DFT results

According to r²SCAN, neutral fluorine in an interstitial position (F_i) in Cd4SSe2Te (space group R3m, rhombohedral) (48-atom host supercell, chemical potentials taken from the elemental phases) has an E_f of -2.12 eV.
According to vdW-DF-cx, a silicon substitutional on carbon (Si_C) in Hf2ZnC (space group P6_3/mmc, hexagonal) (1 in every 8 substituted) has a density of states within about 0.4 eV of the Fermi energy of 0.619 states/eV per atom.
According to HSE, a tin substitutional on antimony (Sn_Sb) in HfTiSb (space group P4/nmm, tetragonal) (1 in every 8 substituted) (remark: doubtful: it includes the strain energy of another functional's geometry) has a substitution energy E_sub of 0.51 eV.
At the MS1 level, the (010) surface plane of UReB4 (space group Cmmm, orthorhombic) (9.3 Å thick film) (remark: doubtful: it includes the strain energy of another functional's geometry) shows an E_surf of 2.83 J/m².
According to WC, a neutral missing niobium atom (v_Nb) (4-fold site) in Nb5Si2P (space group Fmmm, orthorhombic) (32 atoms per supercell) has a density of states within about 0.4 eV of the Fermi energy of 0.474 states/eV per atom.
According to HSE, a thin film exposing the (110) face of ScSbSe (thickness t ≈ 11 Å (ordered-cell indices)) has a calculated electronic band gap of 0.00 eV.
At the GGA-PBEsol level, the (110) surface of VMnCoSi (space group F-43m) (5.9 Å film) shows a mean nearest-neighbour (NN) spacing of 2.361 angstrom, a z_max − z_min of the slab's atomic positions of 4.057 angstrom and a shortest nearest-neighbor distance of 2.312 angstrom.
At the HSE12s level, PdAu2Cu4Sn5 (space group P3m1, trigonal) shows a density of states within about 0.4 eV of the Fermi energy of 0.335 states/eV per atom.
According to evGW0@PBEsol, CdIn4P4S (space group R3m) has a calculated maximum bandgap in the neighbourhood of the Fermi energy of 1.118 eV and a calculated HOMO-LUMO gap of 1.118 eV.
According to r²SCAN, HfNiGe2 (space group Pmn21) has a lattice parameter a of 3.881 angstrom, a length of lattice vector b of 6.069 angstrom, a c-axis length of 5.439 angstrom, a mass per unit volume of 9.915 g cm⁻³, a mean nearest-neighbour (NN) spacing of 2.465 angstrom and a shortest nearest-neighbor distance of 2.384 angstrom.
At the HSE level, a lead substitutional on barium (Pb_Ba) in BaTeS3 (space group Pnma, orthorhombic) (1 in every 8 substituted) shows a substitution energy E_sub of 4.30 eV.
According to HSE, the (100) surface plane of MoSn5 (space group I4/mcm, tetragonal) (7.1 Å thick film) has a vacuum work function of 4.31 eV.
At the r²SCAN level, an oxygen substitutional on sulfur (O_S) (6-fold site) in Nb3S4 (space group P6_3/m, hexagonal) (1 in every 16 substituted) (remark: doubtful) shows a substitution energy E_sub of -0.49 eV.
At the GGA-PBEsol level, La2Ta2O5Se2 (space group I4/mmm, tetragonal) (remark: without LO-TO splitting) shows a top zone-centre optical mode of 743 cm-1.
At the r2SCAN+rVV10 level, a neutral Fe vacancy (14-fold site) in TiTa2Fe3 (space group P4/mmm) (24-atom cell) (remark: doubtful) shows a density of states within about 0.4 eV of the Fermi energy of 0.679 states/eV per atom, a spin polarisation near the Fermi level of 37.35 %, a net spin magnetization integrated over the cell of 6.715 Bohr magnetons and a largest single-site spin moment (m_max) of 1.532 Bohr magnetons.
At the HSE level, a neutral missing nitrogen atom (v_N) (site 5 of 8) in Sc3In3Ga2N8 (space group Cm, monoclinic) (48 atoms per supercell) shows a calculated maximum bandgap in the neighbourhood of the Fermi energy of 1.527 eV and a calculated HOMO-LUMO gap of 0.000 eV.
According to vdW-DF3-opt2, an indium substitutional on bismuth (In_Bi) (site 1 of 2) in Ca8Bi5S (space group I-4, tetragonal) (1 in every 10 substituted) has a density of states within about 0.4 eV of the Fermi energy of 0.293 states/eV per atom.
According to HSE, the (110) surface plane of Rb2HgO2 (space group I4/mmm, tetragonal) (8.7 Å thick film) has an E_surf of 0.15 J/m².
According to r²SCAN, a copper substitutional on nickel (Cu_Ni) (next to 3 Sb) in La2Ni2SbP (space group P-6m2, hexagonal) (1 in every 8 substituted) has a lattice parameter a of 4.208 angstrom, a c-axis length of 8.492 angstrom, an average bond length at the dopant site (3 nearest neighbors) of 2.458 angstrom and a change in average atomic volume of 0.660 %.
According to HISS+SOC, the (001) surface plane of Sc4BBi2 (space group I4/mmm, tetragonal) (22.4 Å thick film) has a calculated electronic band gap of 0.00 eV.
At the r²SCAN level, a lead substitutional on gold (Pb_Au) in CuAuO2 (space group I4_122, tetragonal) (1 in every 8 substituted) shows a lattice parameter a of 4.418 angstrom, a c-axis length of 10.65 angstrom, an average bond length at the dopant site (4 nearest neighbors) of 2.360 angstrom and a change in average atomic volume of 1.664 %.
At the SevenNet-l3i5 (machine-learned potential) level, AgSn (space group P63/mmc) shows a volume of 23.9 Å^3/atom.
According to r²SCAN, Zr2TiNi4Si4 (space group Imm2, orthorhombic) has a heat of formation of -0.88 eV/atom.
According to HSE, the (110) surface of Ta5Mn4Rh (space group P4/mmm) (8.5 Å film) has a vacuum work function of 4.70 eV.